Compound  Space group  Theory  Result
K2Mg2PoO6  C2/m  r²SCAN  field gradient Vzz (K) -4.84 ×10²¹ V/m²; field gradient's asymmetry (K) 0.26; quadrupole coupling size (K) 7.05 MHz; highest NQR line (K) 3.57 MHz; field gradient Vzz (Mg) 1.01 ×10²¹ V/m²; field gradient's asymmetry (Mg) 0.32
CaGeP2  I-42d  r²SCAN  field gradient Vzz (Ca) 3.90 ×10²¹ V/m²; field gradient's asymmetry (Ca) 0.00; quadrupole coupling size (Ca) 3.85 MHz; highest NQR line (Ca) 0.825 MHz; field gradient Vzz (Ge) 5.65 ×10²¹ V/m²; field gradient's asymmetry (Ge) 0.00
Sr3AcSb2N  Immm  r2SCAN+rVV10  field gradient Vzz (N) 4.35 ×10²¹ V/m²; field gradient's asymmetry (N) 0.95; quadrupole coupling size (N) 2.15 MHz; highest NQR line (N) 2.13 MHz
MgCoF6  P-31c  r2SCAN+U  field gradient Vzz (Mg) -0.44 ×10²¹ V/m²; field gradient's asymmetry (Mg) 0.00; quadrupole coupling size (Mg) 2.11 MHz; highest NQR line (Mg) 0.633 MHz; field gradient Vzz (Co) 14.1 ×10²¹ V/m²; field gradient's asymmetry (Co) 0.00
MgTi2O2(PO4)2  P21/c  r²SCAN  field gradient Vzz (Mg) -0.92 ×10²¹ V/m²; field gradient's asymmetry (Mg) 0.28; quadrupole coupling size (Mg) 4.43 MHz; highest NQR line (Mg) 1.31 MHz; field gradient Vzz (Ti) -5.16 ×10²¹ V/m²; field gradient's asymmetry (Ti) 0.52
Hf3CoTe  P21/m  r²SCAN  field gradient Vzz (Co) 2.82 ×10²¹ V/m²; field gradient's asymmetry (Co) 0.17; quadrupole coupling size (Co) 28.6 MHz; highest NQR line (Co) 6.12 MHz; field gradient Vzz (Te) 11.0 ×10²¹ V/m²; field gradient's asymmetry (Te) 0.42
WNiRh2  I4/mmm  r²SCAN  field gradient Vzz (Rh) 1.44 ×10²¹ V/m²; field gradient's asymmetry (Rh) 0.00
KCeSe4  P4/nbm  r2SCAN+rVV10  field gradient Vzz (K) -0.69 ×10²¹ V/m²; field gradient's asymmetry (K) 0.00; quadrupole coupling size (K) 1.00 MHz; highest NQR line (K) 0.502 MHz; field gradient Vzz (Se) 54.1 ×10²¹ V/m²; field gradient's asymmetry (Se) 0.08